| crystal | case | method | remark | result |
|---|---|---|---|---|
| OH-terminated amorphous Al2O3 (7.2 OH nm⁻²) | reaction EtSH → SEt* + H* (by S-H scission; EtSH = ethanethiol), supercell area of 1.11 nm² | r²SCAN+rVV10 | one patch of a glass that a learned potential made; the slab has a lower form | interatomic distance across the newly formed H–O bond in the relaxed product 1.02 Å; interatomic distance across the newly formed S–Al bond in the relaxed product 2.30 Å |
| SiOCH model surface of methylated a-SiO2 (2.8 Si-CH3/nm², 1.4 OH/nm²) | reaction EtOH → OEt* + H* (by O-H scission, opening one of the surface's Si-O bonds; EtOH = ethanol), supercell area of 1.45 nm² | r²SCAN+rVV10 | one patch of a glass that a learned potential made; the slab may have a lower form | interatomic distance across the newly formed H–O bond in the relaxed product 0.97 Å; interatomic distance across the newly formed O–Si bond in the relaxed product 1.61 Å |
| amorphous HfO2 with 6.7 OH per nm² | reaction BuPO3H2 → O2P(OH)Bu* + H* (by O-H scission; BuPO3H2 = butylphosphonic acid), 1.19 nm² cell | r²SCAN+rVV10 | one patch of a glass that a learned potential made | interatomic distance across the newly formed H–O bond in the relaxed product 1.02 Å; interatomic distance across the newly formed O–Hf bond in the relaxed product 2.14 Å |